- AlW3Te6 (No. 44): r2SCAN+rVV10 formation energy -0.01 eV/atom